First-principles data

Task: estimate the result of a collision-limit estimate on CCSD(T)//PBE0-D3(BJ) for the gas-phase reaction Y(OMe)3 → Y(OMe)2 + OMe (remark: not checked against measurements).
Answer: common logarithm of an upper bound on the high-pressure-limit rate constant in s⁻¹ at 200 °C -32.9, common logarithm of an upper bound on the high-pressure-limit rate constant in s⁻¹ at 300 °C -23.9 and common logarithm of an upper bound on the high-pressure-limit rate constant in s⁻¹ at 400 °C -17.6

Q: What does r2SCAN give for Sn_Zr in ZrSi₂ (Cmcm) (rich limits set by the pure elements or spontaneous vacancies, ignoring other compounds) (remark: not checked against measurements)?
A: The heat of solution of bulk tin at the Zr-rich limit is 4.82 eV and the heat of solution of bulk tin at the Si-rich limit is 3.23 eV.

Q: What does LDA give for a Janus monolayer of NbOFCl (NbOI₂-type) with F facing up and Cl facing down (relaxed from a polar start) (remark: not checked against measurements; it has no polar well)?
A: The absolute VBM position (referenced to the vacuum above) is -6.588 eV and the CB edge position vs. top vacuum level is -6.329 eV.

Q: What does PBEsol give for the band of the O-H stretch of weakly hydrogen-bonded OH bonded to Ga (one mode per cell) at the reacting site before the step O-H* + Si2Cl6 → O-Si(SiCl3)Cl2* + HCl (SiCl3 = trichlorosilyl) on a-InGaZnO₄ surface at a coverage of 6.9 OH/nm² (1.2 nm² cell) (remark: not checked against measurements; one small patch, and a learned potential made the glass)?
A: The infrared band strength per cell for out-of-plane polarisation is 0.0 km/mol.